Computed values

| compound | space group | case | functional | remark | result |
|---|---|---|---|---|---|
| Lu4SeS3 | Pm-3m, #221 | - | hybrid DFT (HSE06) | - | calculated band gap 0.00 eV |
| Ti3Ta2Al2C3 | R3m | Hg substituting for Al (next to 6 Al, 3 Ta and 3 Ti), 1 in 8 | DFT (r2SCAN) | - | density of states within about 0.4 eV of the Fermi level 0.339 states/eV per atom |
| Ca6TaO8 | I4/mmm, #139 | P(O) defect (6-fold site), sublattice concentration 1/16 | DFT-LDA | - | density of states within about 0.4 eV of the Fermi level 0.236 states/eV per atom |
| Sr2ZnGa4Ge3 | P-4m2, #115 | neutral Ge(Ga) defect (site 1 of 3), 40-atom host supercell | DFT (r2SCAN) | - | mean outward shift of the defect site's first shell of neighbours 0.030 Å; largest shift of a host atom 0.049 Å |
| Ag2TeS3 | Cc | (010) surface, 5.7 Å film | hybrid DFT (HSE06) | - | calculated smallest direct gap 2.636 eV |
| In3Ga5Se4S4 | Pm, #6 | ultrathin sheet, 1-layer | HSE06+D3(BJ) | doubtful | ionization energy 6.42 eV |
| MgHg2Te3 | Imm2, #44 | (010) facet, film 6.9 angstroms in thickness | hybrid DFT (HSE06) | - | electron affinity 3.88 eV |
| MnIr3Al2 | P-3m1, #164 | - | SCAN+rVV10 | - | density of states within about 0.2 eV of the Fermi level 0.323 states/eV per atom; spin polarisation near the Fermi level 68.63 %; largest spin moment on one atom 3.712 μB |
| LaAuS2 | Pbcm | neutral Cu interstitial, 32-atom cell | vdW-DF-cx | doubtful | net spin moment of the cell 0.004 μB; largest spin moment on one atom 0.000 μB |
| CaMnIn4Se8 | R3m, #160 | - | rMS-RPBEl | - | density of states within about 0.4 eV of the Fermi level 0.129 states/eV per atom; spin polarisation near the Fermi level 81.30 %; largest spin moment on one atom 4.304 μB |
| Zr3NbN3 | Cmcm, #63 | (001) facet, film 9.2 angstroms in thickness | hybrid DFT (HSE06) | - | work function 2.93 eV |
| NaCuZnSnS4 | I-4, #82 | - | DFT (r2SCAN) | - | elastic Debye temperature 271.9 K |
| Ni2CuAl4 | R3m, #160 | - | PET-OMat-S (machine-learned potential) | - | lowest optical phonon at the zone centre (negative if imaginary) 51.66 cm⁻¹ |
| brownmillerite-type C2A | - | Ag(Al) defect (4-fold site), sublattice concentration 1/8 | hybrid DFT (HSE06) | doubtful: it includes the strain energy of another functional's geometry | substitution energy 10.13 eV |
| HfTiGa4Al6 | I-42m, #121 | - | optPBE-vdW | - | density of states within about 0.4 eV of the Fermi level 0.419 states/eV per atom |
| Y2SnC | R-3m, #166 | (11-20) facet, film 7.2 angstroms in thickness | DFT-LDA | doubtful | work function 2.63 eV |